First-principles data

r2SCAN run on CsCl-type RuAl(110) / CsCl-type IrAl(110) junction, bottom → top, ε_max = 0.2%, close-packed rows ∥ (remark: this method missed its lab check; an idealized interface; it has moments that may be an artifact) finished: work of adhesion (WoA) at the bottom RuAl/top IrAl interface = 4.94 J/m²
vdW-DF-cx run on bcc Mo(110) / one sheet of graphene / fcc Cu(111) junction, bottom→top, matched at 7:9:9 surface cells, ≤ 2.4% strain, relative twists 6° then 0° between adjacent close-packed rows, zigzag edge direction of the sheet (remark: the same calculation in r2SCAN missed its lab check; an idealized interface) finished: work of adhesion (between the lower Mo and the graphene) = 1.68 J/m², work of adhesion (between the graphene and the upper Cu) = 0.63 J/m²
PBEsol run on the coincidence interface of tetragonal MoSi2(110) with N-terminated WC-type TaN(0001), matched at 4:9 surface cells, rotated by 0.1°, TaN strained by 2.8% and 2.5% (remark: the same calculation in r2SCAN missed its lab check; an idealized interface; the parted face is only metastable) finished: adhesion energy = 2.72 J/m², interfacial work of separation, each face keeping its own interfacial atoms = 3.59 J/m²
RPBE run on Ru(0001) (A3)/Ir(111) (A1) heterojunction, the lowest in energy of 3 small samples, listed from the bottom up, strained by up to 0.3%, close-packed rows parallel, with about 25% of the atoms exchanged at random between the two interfacial planes (remark: the same calculation in r2SCAN missed its lab check; the mixing is imposed, and needn't be stable) finished: work of adhesion (WoA) at the bottom Ru/top Ir interface, incl. demixing energy = 4.73 J/m²
r2SCAN run on the fcc Cu(111) / D023 Al3Zr(114) junction, listed from the bottom up, matched at 22:2 surface cells, strained by up to 2.1%, each crystal's close-packed rows turned from the last one's by 7° (remark: this method missed its lab check; an idealized interface) finished: work of adhesion between bottom Cu and top Al₃Zr = 2.69 J/m²
RPBE run on coincidence interface of NiAl(110) with O-terminated α-quartz SiO2(0001), 15:8 supercell match, relative rotation 30°, with the strain (2.9% and 0.8%) applied to SiO₂ (remark: the same calculation in r2SCAN missed its lab check; an idealized interface; a lower structure may exist; the partner has distorted; the bare oxygen-rich face may have a lower form) finished: adhesion energy = 4.00 J/m²
r2SCAN run on bcc Mo(110)/TaN(111)/bcc Mo(110) junction with 7 atomic layers of N-terminated rock-salt TaN, stack listed bottom to top, 6:5:6 surface unit cells, maximum strain 0.9%, twist between close-packed rows of successive crystals 19° then 19° (remark: this method missed its lab check; an idealized interface) finished: adhesion strength as work of adhesion, TaN to overlying Mo = 2.60 J/m²
r²SCAN+rVV10 run on coincidence interface of tetragonal MoSi2(110) with Si-terminated 3C-SiC(111), 4:9 supercell match, relative rotation 0.1°, with the strain (-2% and -2.3%) applied to SiC (remark: the same calculation in r2SCAN missed its lab check; an idealized interface) finished: adhesion energy = 3.77 J/m²
PBEsol run on C11b MoSi2(110) / CsCl-type RhAl(110) junction, bottom layer named first, 8:11 surface-cell coincidence, residual strain ≤ 2.2%, close-packed rows at 13° to those of the preceding crystal (remark: the same calculation in r2SCAN missed its lab check; an idealized interface) finished: work of adhesion (WoA) at the bottom MoSi₂/top RhAl interface = 3.06 J/m²
r2SCAN run on coincidence interface of Al(111) with Ti(0001), 13:12 lattice match, 16.1° rotation, strains of 0.2% and 0.2% in Ti (remark: this method missed its lab check; an idealized interface; a lower structure may exist; the misfit has moved into the conductor) finished: adhesion energy = 3.13 J/m², interfacial work of separation, each face keeping its own interfacial atoms = 3.62 J/m²
r2SCAN run on coincidence interface of C54 TiSi2(001) with Si-terminated 3C-SiC(111), coincidence cell of 3:7 surface cells, in-plane misorientation 10.7°, SiC slab strained by 1.6% and 1%, a axis shortest and c axis longest (remark: this method missed its lab check; an idealized interface; its electronic or magnetic state is unsure) finished: adhesion energy = 2.80 J/m², interfacial work of separation, each face keeping its own interfacial atoms = 2.83 J/m²
r²SCAN+rVV10 run on the coincidence interface of Mo(110) with Si-terminated 3C-SiC(111), matched at 6:5 surface cells, rotated by 19.5°, SiC strained by 2.3% and 0.2% (remark: the same calculation in r2SCAN missed its lab check; an idealized interface; its electronic or magnetic state is unsure) finished: adhesion energy = 4.25 J/m², interfacial work of separation, each face keeping its own interfacial atoms = 4.71 J/m²
r²SCAN+rVV10 run on coincidence interface of Rh(111) with Al-terminated α-Al2O3(0001), 3:1 supercell match, relative rotation 30°, with the strain (-2.2% and -2.2%) applied to Al₂O₃ (remark: the same calculation in r2SCAN missed its lab check; an idealized interface) finished: adhesion energy = 1.95 J/m²
r2SCAN run on Rh(111) under a methylated silica monolayer that faces it with 4 methyl groups per Si8O12 cell, a model of a low-k dielectric (remark: not checked against measurements; an idealized interface; one of the cells came out magnetic) finished: adhesion energy = 0.073 J/m²
RPBE run on Ir/TiN/Ir trilayer of fcc Ir(111) and N-terminated rock-salt TiN(111), 15 atomic planes thick, bottom-to-top order, 16:13:16 commensurate interface supercell (surface cells per layer), max. strain 0.5%, layer-to-layer twist of close-packed rows 14°, then 14°, top electrode twinned with respect to the bottom one (remark: the same calculation in r2SCAN missed its lab check; an idealized interface; a lower structure may exist) finished: Wad of the Ir(bottom)/TiN interface = 1.12 J/m², adhesion strength as work of adhesion, TiN to overlying Ir = 1.16 J/m²
r2SCAN run on Ir/TiC/Ir trilayer of fcc Ir(111) and rock-salt TiC(001), the TiC being 4 atomic planes thick, bottom-to-top order, 16:11:16 commensurate interface supercell (surface cells per layer), max. strain 1.3%, layer-to-layer twist of close-packed rows 4°, then 4°, top electrode twinned with respect to the bottom one (remark: this method missed its lab check; an idealized interface; a lower structure may exist) finished: adhesion strength as work of adhesion, TiC to overlying Ir = 2.98 J/m²
RPBE run on MnP-type NiSi(010) / CsCl-type RhAl(110) junction, bottom layer named first, 4:9 surface-cell coincidence, residual strain ≤ 2.1%, close-packed rows at 9° to those of the preceding crystal (remark: the same calculation in r2SCAN missed its lab check; an idealized interface) finished: work of adhesion (WoA) at the bottom NiSi/top RhAl interface = 2.45 J/m²
PBEsol run on coincidence interface of Rh(111) with bcc Ta(110), 6:5 lattice match, 19.5° rotation, strains of -0.4% and -2.4% in Ta (remark: the same calculation in r2SCAN missed its lab check; an idealized interface) finished: adhesion energy = 5.51 J/m²
RPBE run on Ta-terminated NaCl-type TaN(111)/fcc Cu(111) heterostructure, bottom layer named first, 9:13 surface-cell coincidence, residual strain ≤ 1.2%, close-packed rows at 14° to those of the preceding crystal (remark: the same calculation in r2SCAN missed its lab check; an idealized interface) finished: work of adhesion between TaN (bottom) and Cu (top) = 3.27 J/m²
r2SCAN run on two-terminal structure with fcc Rh(111) leads joined by a bcc Mo(110) film of 4 atomic layers, bottom-to-top order, 6:5:6 commensurate interface supercell (surface cells per layer), max. strain 3%, layer-to-layer twist of close-packed rows 19°, then 19°, top electrode twinned with respect to the bottom one (remark: this method missed its lab check; an idealized interface; it has moments that may be an artifact; a lower structure may exist) finished: work of adhesion Wad at the Mo/upper Rh interface = 4.88 J/m²
r2SCAN run on the W2N (fcc metal with ordered N in half of its octahedral holes)(001) / fcc Rh(111) junction, listed from the bottom up, matched at 5:15 surface cells, strained by up to 1.5%, each crystal's close-packed rows turned from the last one's by 4° (remark: this method missed its lab check; an idealized interface; it has moments that may be an artifact) finished: work of adhesion between W₂N (bottom) and Rh (top) = 4.15 J/m²
RPBE run on the hcp Ru(0001) / Ir2Si-terminated MnP-type IrSi(101) junction, listed from the bottom up, matched at 12:3 surface cells, strained by up to 2.1%, close-packed rows parallel (remark: the same calculation in r2SCAN missed its lab check; an idealized interface) finished: work of adhesion between bottom Ru and top IrSi = 3.13 J/m²
r²SCAN+rVV10 run on L12 Al3Sc(111) / one sheet of graphene / L12 Al3Sc(111) junction, listed from the bottom up, matched at 3:16:3 surface cells, strained by up to 0.9%, each crystal's close-packed rows turned from the last one's by 30° then 30°, the two leads aligned, taking the sheet's zigzag rows (remark: the same calculation in r2SCAN missed its lab check; an idealized interface) finished: work of adhesion (between the graphene and the upper Al3Sc) = 0.34 J/m²
RPBE run on (110) BCC Nb/(111) FCC Cu stack, bottom layer named first, 10:14 surface-cell coincidence, residual strain ≤ 1.6%, close-packed rows at 9° to those of the preceding crystal (remark: the same calculation in r2SCAN missed its lab check; an idealized interface) finished: interfacial work of adhesion, Cu overlayer on Nb = 2.60 J/m²